Calculated properties

The (100) surface plane of MgZnO₂ (Pmma, no. 51) (10.6 Å slab) was studied in r2SCAN, where its electron affinity equals 2.4 eV.
Within r2SCAN, the (112̄0) surface plane of In₅NP₃As (R3m, no. 160) (6.1 Å slab) is found to have an electron affinity of 4.3 eV.
A 2D form of MnS₂ (P3̄m1, no. 164) (number of layers: 3) was studied in HSE06 (remark: doubtful), where its electron affinity equals 5.7 eV.
The (11-20) surface of PbVAsO6 (P312) (7.5 Å film) was studied in LDA, where its electron affinity equals 5.3 eV.
The (11-20) surface of Li2YO6I (R-3) (7.7 Å film) was studied in HISS, where its electron affinity equals 4.5 eV.
The (001) surface plane of LuBiO₄ (P2/c, no. 13) (10.8 Å slab) was studied in HSE06, where its electron affinity equals 6.0 eV.
A (001)-oriented slab of Ca₂CdO₃ (≈10-Å-thick layer, film plane {110} in the underlying cubic frame, outermost Ca exchanged for Mg) was studied in r2SCAN, where its electron affinity equals 3.1 eV.
The (100) surface plane of InGa₄P₂As₃ (I4̄m2, no. 119) (4.0 Å slab) was studied in PBEsol, where its electron affinity equals 3.8 eV.
Within mBEEF, the (010) surface plane of GeSi₅ (P2₁/m, no. 11) (5.8 Å slab, dangling bonds saturated with H) is found to have an electron affinity of 3.4 eV.
The (100) surface plane of K₂HgSnSe₄ (I4̄2m, no. 121) (12.0 Å slab) was studied in HSE06, where its electron affinity equals 3.6 eV.
Within HSE06, the (112̄0) surface plane of MgPbSe₂ (R3m, no. 160) (10.0 Å slab) is found to have an electron affinity of 2.9 eV.
The (11-20) surface of LaSeF (P63/mmc) (8.4 Å film) was studied in LDA, where its electron affinity equals 3.2 eV.
The (112̄0) surface plane of Al₃B₂As₅ (R3m, no. 160) (7.5 Å slab) was studied in LDA, where its electron affinity equals 4.6 eV.
A bromine-on-iodine substitution (BrI) (2-fold site) in a sheet of ScOI (12.5% Br-doped) was studied in HSE06 (remark: doubtful), where its electron affinity equals 3.3 eV.
Within PBEsol, the (100) surface of HgS (P42/mnm) (14.3 Å film) is found to have an electron affinity of 5.3 eV.
Within AM05, the (100) surface plane of Cd₂Zn₃S₄Se (I4̄m2, no. 119) (5.9 Å slab) is found to have an electron affinity of 3.4 eV.
Within HSE06, the (100) surface plane of Ag₂SnS₂Te (Cmc2₁, no. 36) (18.4 Å slab) is found to have an electron affinity of 4.1 eV.
Within AM05, a (101̄0)-oriented slab of LiLaAg₂P₂ (roughly 15 angstroms thick, using the ordered phase's crystallographic axes, outermost silver atoms replaced by copper) is found to have an electron affinity of 3.0 eV.
The (010) surface of Sc2S3 (C2/c) (5.4 Å film) was studied in r2SCAN, where its electron affinity equals 3.7 eV.
Within LDA, the (010) surface plane of Mg₂C₃ (C2/m, no. 12) (11.6 Å slab) is found to have an electron affinity of 2.8 eV.
The (100) surface plane of perovskite YFeO₃ (5.5 Å slab) was studied in HSE06 (remark: doubtful: the run may have ended in a false, metastable or unconverged electronic or spin state), where its electron affinity equals 3.9 eV.
A sheet of C3NH5Br was studied in r²SCAN+D3(BJ)-ATM, where its electron affinity equals 2.9 eV.
A 2D form of CrAlSe₃ (P2₁/m, no. 11) (number of layers: 2) was studied in LDA, where its electron affinity equals 5.0 eV.
A (110) film of PbSbO2I (about 11 Å thick (on the ordered crystal's own axes), with Br for the outermost I) was studied in r2SCAN, where its electron affinity equals 3.3 eV.
The (11-20) surface of RbScHgBr6 (P312) (7.1 Å film) was studied in r2SCAN, where its electron affinity equals 4.3 eV.
Within HSE06, the (100) surface plane of layered perovskite NaLaTiO₄ (9.4 Å slab) is found to have an electron affinity of 1.4 eV.
Within sX-LDA, a sheet of Ge4SSe3 (P21/m) (3 layers) is found to have an electron affinity of 3.7 eV.
Within TM, a 2D form of CdPSe₂S (C2/m, no. 12) (number of layers: 2) is found to have an electron affinity of 4.1 eV.
Within HSE06, the (100) surface plane of Ag₂HgSiSe₄ (I4̄2m, no. 121) (8.8 Å slab) is found to have an electron affinity of 5.1 eV.
Within r2SCAN, the (112̄0) surface plane of Cd₂SnS₂Se (P3m1, no. 156) (4.0 Å slab) is found to have an electron affinity of 3.3 eV.
A 2D form of In₂Sb₄Se₄Te₅ was studied in TASK (remark: doubtful), where its electron affinity equals 4.3 eV.
Within r²SCAN+rVV10, the (110) surface plane of YLuS₃ (Cmcm, no. 63) (7.1 Å slab) is found to have an electron affinity of 4.1 eV.